Calculated properties

Calculations on B₂LiMg₂N₄Na [C222] with DFT (PBEsol) yield a heat of formation of -0.8 eV/atom.

With DFT (PBEsol), we obtain for Ge₃Si₅ [P-4m2] (ε_biax = +3.6% in the (110) plane, all other strains zero) an energy difference ΔE with respect to the unstrained lattice of 30.80 meV per atom and a direction-averaged in-plane stress σ_ip (positive for tension) of 6.064 GPa.